MgCrO4 (space group P3121) / r2SCAN / compression modulus 7 GPa
Sr2Sc7Hf2In3C3O2 (space group P4mm) / PBEsol / compression modulus 79 GPa
Mn6Sn2C3 (space group P42/m) / r2SCAN / compression modulus 109 GPa
type-II clathrate Si / r2SCAN / compression modulus 83 GPa; vs experiment: Si (cubic): bulk modulus 97.8 GPa (single crystal, 293 K, from single-crystal elastic constants)